{"formula": "low-density amorphous InGaZnO4 (5.24 g/cm³)", "case": "Ga atom (bonded to 4 O at 1.81 to 1.94 Å), defect-free, melt-quenched sample 7", "xc": "r2SCAN with semicore states", "remark": "such values missed their lab check; a learned potential made the glass; the sign means little, as η is near 1", "NQCC C_Q for Ga-71 [MHz]": 25.4}